Simulation summary

When Sr₃Ge₂O₇ (I4/mmm, #139) is calculated with r2SCAN, the density is 5.93 g/cm³, the energy above competing phases is 76 meV/atom and the cohesive energy is 5.33 eV/atom.

We ran r²SCAN+rVV10 on Ag₂MgSiSe₄ (I4̄2m, #121) and found that its density is 4.89 g/cm³, its energy above competing phases is 55 meV/atom and its cohesive energy is 3.55 eV/atom.

We ran r2SCAN on BiTa₇O₁₉ (P6̄c2, #188) and found that its density is 8.78 g/cm³, its energy above competing phases is -10 meV/atom and its cohesive energy is 7.10 eV/atom.

When UHf₄N₆ (Cmcm, #63) is calculated with r²SCAN+rVV10, the density is 12.70 g/cm³, the energy above competing phases is 14 meV/atom, the cohesive energy is 7.54 eV/atom and the states at Fermi level is 0.28 per eV per atom.

When Zn₂AlO₂N (Cmc2₁, #36) is calculated with r2SCAN, the density is 4.99 g/cm³, the energy above competing phases is 11 meV/atom and the cohesive energy is 4.51 eV/atom.

We ran r²SCAN+rVV10 on Pd₂SbTe (P6̄m2, #187) and found that its density is 9.12 g/cm³, its energy above competing phases is 11 meV/atom, its cohesive energy is 3.93 eV/atom and its states at Fermi level is 0.48 per eV per atom.

We ran r2SCAN on Zn₄V₂O₉ (P2₁, #4) and found that its density is 4.67 g/cm³, its energy above competing phases is 8 meV/atom and its cohesive energy is 4.79 eV/atom.

When MgCdSn₂P₄ (I4̄, #82) is calculated with r²SCAN+rVV10, the density is 4.14 g/cm³, the energy above competing phases is -1 meV/atom and the cohesive energy is 3.31 eV/atom.

When Y₆MnBi₂ (P6̄2m, #189) is calculated with r²SCAN+rVV10, the density is 6.43 g/cm³, the energy above competing phases is -48 meV/atom, the cohesive energy is 4.43 eV/atom and the states at Fermi level is 0.31 per eV per atom.

We ran r2SCAN on InAsTe₃ (P2₁/c, #14) and found that its density is 5.16 g/cm³, its energy above competing phases is 85 meV/atom and its cohesive energy is 2.56 eV/atom.

Experiment gives BaMoO4 (I41/a) a density of 4.975 g/cm³ (298 K). We ran r2SCAN on scheelite-type barium molybdate(VI) and found that its density is 4.90 g/cm³, its energy above competing phases is -114 meV/atom and its cohesive energy is 5.91 eV/atom.

Experimentally, YAl (Cmcm) has a density of 3.921 g/cm³ (X-ray density). When YAl (Cmcm, #63) is calculated with r2SCAN, the density is 3.88 g/cm³, the cohesive energy is 4.32 eV/atom and the states at Fermi level is 0.635 per eV per atom.

We ran r²SCAN+rVV10 on Hg₂SnSiAs₄ (I4̄, #82) and found that its density is 6.79 g/cm³, its energy above competing phases is 28 meV/atom, its cohesive energy is 2.78 eV/atom and its states at Fermi level is 0.00 per eV per atom.

When Sc₅Cu₂In₄ (Pbam, #55) is calculated with r2SCAN, the density is 6.05 g/cm³, the energy above competing phases is -1 meV/atom, the cohesive energy is 3.91 eV/atom and the states at Fermi level is 0.59 per eV per atom.

We ran r2SCAN on Ca₅(PO₄)₃ (P6₃/m, #176) and found that its density is 3.04 g/cm³, its energy above competing phases is 39 meV/atom, its cohesive energy is 5.81 eV/atom and its states at Fermi level is 0.05 per eV per atom.

We ran r²SCAN+U on LaCoTeO6 (P-31c) and found that its density is 6.01 g/cm³ and its energy above competing phases is -56 meV/atom.